Crystal & Symmetry & Method & Result \\
\hline
YNiAl$_{2}$ & Cmcm, No. 63 & r2SCAN & rms displacement at 298 K (Al, a) 0.076 Å; rms displacement at 298 K (Al, b) 0.092 Å; rms displacement at 298 K (Al, c) 0.071 Å \\
BaCaMgSbAs & Cmc2$_{1}$, No. 36 & r2SCAN+rVV10 & rms displacement at 298 K (As, a) 0.094 Å; rms displacement at 298 K (As, b) 0.095 Å; rms displacement at 298 K (As, c) 0.093 Å \\
CsBeCl$_{3}$ & C2/m, No. 12 & r2SCAN+rVV10 & rms displacement at 298 K (Cl, a) 0.173 Å; rms displacement at 298 K (Cl, b) 0.158 Å; rms displacement at 298 K (Cl, c) 0.173 Å \\
SrZrSi2O7 & P21/c & r2SCAN & rms displacement at 298 K (Sr, a) 0.085 Å; rms displacement at 298 K (Sr, b) 0.093 Å; rms displacement at 298 K (Sr, c) 0.091 Å; rms displacement at 298 K (Zr, a) 0.063 Å; rms displacement at 298 K (Zr, b) 0.064 Å; rms displacement at 298 K (Zr, c) 0.063 Å \\